First-principles data

At the r2SCAN+rVV10 level, the band of the umbrella of CH3 bonded to C (2 modes per cell) at the reacting site after the step Ru(dmbd)(CO)3 → Ru(dmbd)(CO)2* + CO (dmbd = 2,3-dimethylbutadiene) on hydroxyl-terminated α-Al2O3(0001) (15.3 μ-OH/nm²) (cell area 1.4 nm²) (remark: such values missed their lab check in r2SCAN+rVV10; the product may have lower forms) shows a harmonic wavenumber (intensity-weighted mean) of 1400 cm-1. At the rev-vdW-DF2 level, the surface reaction SiH4_ads + F_ads → SiH3_ads + HF_ads on Si-terminated Mo5Si3(110) (remark: not checked against measurements) shows a reaction energy (each species adsorbed separately) of 0.76 eV. According to DD-RSH-CAM, Ba on Sb's site in stibnite Sb2S3 (Pnma) (on the 4c site with 6 S neighbours at a mean 2.84 Å) has a distance from the Ba atom to its nearest neighbour, S (charge +1) of 3.03 Å, a displacement of the Ba atom from the lattice site (charge +1) of 0.77 Å, a distance from the Ba atom to its nearest neighbour, S (charge -1) of 3.06 Å and a displacement of the Ba atom from the lattice site (charge -1) of 0.59 Å. According to HSE06, zirconium replacing silicon neighboring a potassium interstitial defect in low quartz (silica) (lowest-energy configuration for each charge state) (remark: depends on the cell's size; not checked against measurements) has a lowest principal value of the elastic dipole (positive if it expands the crystal) (charge +1, Fermi level at the valence band top) of 3.9 eV, a middle principal value of the elastic dipole (positive if it expands the crystal) (charge +1, Fermi level at the valence band top) of 9.4 eV and a highest principal value of the elastic dipole (positive if it expands the crystal) (charge +1, Fermi level at the valence band top) of 17.2 eV.